DFT results

At the HISS level, a (110)-oriented surface of RbScO2 (rubidium scandium oxide) [I-42d, #122] (6.3 Å thick layer) shows a calculated minimum direct band gap of 4.460 eV.
According to GGA-PBEsol, a neutral He_i center in intermetallic La14AlSn [P4/mmm, #123] (32-atom supercell) has a density of electronic states g(E) within roughly 0.4 eV on either side of the Fermi level of 1.265 states/eV per atom.
At the GGA-PBEsol level, AgAsCaO4(100) [I-4, #82] (11.1 Å thick layer) shows an EA of 3.97 eV.
According to r²SCAN, intermetallic WRh2Al [P4/mmm, #123] has an incompressibility of 263 GPa.
At the SevenNet-0 (machine-learned potential) level, an Ag_Cu center in ZrCuGe2 (zirconium copper germanide) [P4/nmm, #129] (1 out of 8) shows a substitution energy E_sub of 0.37 eV.
At the GGA-PBEsol level, a Si_Ni center (site 2 of 2) in alpha-MoNiO4 [C2/m, #12] (1 out of 4) shows a total magnetic moment per cell of 4 μB and a largest local spin magnetic moment μ_spin of 1.253 μB.
According to GGA-PBEsol, intermetallic Pt5Sn2 [P4/mmm, #123] has a heat of formation of -0.37 eV/atom.
At the LDA level, AsLa2Te(11-20) [R-3m, #166] (11.0 Å thick layer) shows a density of electronic states g(E) within roughly 0.2 eV on either side of the Fermi level of 0.518 states/eV per atom.